First-principles data

r²SCAN+rVV10 predicts that Gd5N [R-3m, No. 166] has a calculated density of 7.94 g/cm3, an energy relative to competing phases of 56 meV atom⁻¹, a cohesive energy of 4.94 eV per atom and a total density of states (TDOS) at EF of 0.64 per eV per atom.
r²SCAN predicts that MnFeB3 [Cmcm, No. 63] has a calculated density of 6.04 g/cm3, an energy relative to competing phases of 31 meV atom⁻¹, a cohesive energy of 5.58 eV per atom and a total density of states (TDOS) at EF of 0.25 per eV per atom.